DFT results

Mo-on-Mo(110) thermal ALD with a Mo(EtPh)2 dose ahead of each H2O dose, doses: 10 Pa for 2 s then 100 Pa for 10 s, with 5 s purges, PhEt: ethylbenzene by a mean-field microkinetic model on rev-vdW-DF2 (worse than guessing on published processes) (remark: this model missed its lab check; the model has no sink for the precursor's carbon, so any that stays limits growth; saturation is unsure, as dense layers rebuild the surface; self-limited growth, with solid MoC favoured) → net Mo gain per ALD cycle at a substrate temperature of 400 °C 0.25 atoms/nm²